Calculated properties

Calculations on Mg4Se3S (Pm-3m) with DFT-r2SCAN (remark: without LO-TO splitting) yield a highest zone-center phonon of 237 cm⁻¹.
With DFT-r2SCAN, we obtain for Ca3Al2Si2 (Immm) (remark: without LO-TO splitting) a highest zone-center phonon of 430 cm⁻¹.
With DFT-r2SCAN, we obtain for GeO6SrW (P312, no. 149) (remark: without LO-TO splitting) a highest zone-center phonon of 809 cm⁻¹.
Calculations on PRuTa (Pnma, no. 62) with DFT-r2SCAN (remark: without LO-TO splitting) yield a highest zone-center phonon of 425 cm⁻¹.
Calculations on CaCr2Se4 (P2/m, no. 10) with DFT-r2SCAN (remark: without LO-TO splitting) yield a highest zone-center phonon of 280 cm⁻¹.
With r2SCAN+rVV10, we obtain for zinc perrhenate (ZnRe2O8) (P-3m1, no. 164) (remark: has imaginary modes; without LO-TO splitting) a highest zone-center phonon of 1051 cm⁻¹.
Calculations on CuDy3S7Si (P63, no. 173) with DFT-r2SCAN (remark: without LO-TO splitting) yield a highest zone-center phonon of 561 cm⁻¹.
Calculations on F6PdSn (R-3, no. 148) with DFT-r2SCAN (remark: without LO-TO splitting) yield a highest zone-center phonon of 592 cm⁻¹.